Simulation summary

Ca4IrO6 in R-3c, P-for-O substitution (P_{O}), 4.17% P substitution by SOGGA → total spin magnetic moment of the cell 1.002 Bohr magnetons, largest atomic spin magnetic moment 0.429 Bohr magnetons
IrCoGe2 in Fm-3m, Si-for-Ge substitution (Si_{Ge}), substituted fraction x = 1/16 by BEEF-vdW → total spin magnetic moment of the cell 12.6 Bohr magnetons, largest atomic spin magnetic moment 1.231 Bohr magnetons
Ti2CoAl in Cm, vanadium-for-Ti substitution (3-fold site), substituted fraction x = 1/18 by DFT-PBEsol (remark: doubtful) → total spin magnetic moment of the cell 0.000 Bohr magnetons, largest atomic spin magnetic moment 0.000 Bohr magnetons
AgBF4 in Cmcm, O-for-F substitution (O_{F}) (site 1 of 2), substituted fraction x = 1/24 by PBEsol+SOC → total spin magnetic moment of the cell 0.989 Bohr magnetons, largest atomic spin magnetic moment 0.287 Bohr magnetons, maximum on-site orbital magnetic moment (absolute value) 0.097 Bohr magnetons
LaCoH6 in R-3m, Ba-for-La substitution (Ba_{La}), substituted fraction x = 1/4 by DFT-r2SCAN → total spin magnetic moment of the cell 1 Bohr magnetons, largest atomic spin magnetic moment 0.302 Bohr magnetons
ordered In0.5Ga0.5As0.25Sb0.75 in P3m1, Se-for-As substitution (Se_{As}), substituted fraction x = 1/4 by r²SCAN+D3(BJ) (remark: doubtful) → total spin magnetic moment of the cell 0.445 Bohr magnetons, largest atomic spin magnetic moment 0.041 Bohr magnetons
Na3InCl6 in R-3, Te-for-Cl substitution (Te_{Cl}), substituted fraction x = 1/18 by DFT-PBEsol → total spin magnetic moment of the cell 1 Bohr magnetons, largest atomic spin magnetic moment 0.365 Bohr magnetons
GeBi4Te7 in P-3m1, Mo-for-Ge substitution (Mo_{Ge}), substituted fraction x = 1/4 by rVV10 (remark: doubtful: the moment doesn't fit the electron count, so bands are partly filled on this k-mesh) → total spin magnetic moment of the cell 3.725 Bohr magnetons, largest atomic spin magnetic moment 2.466 Bohr magnetons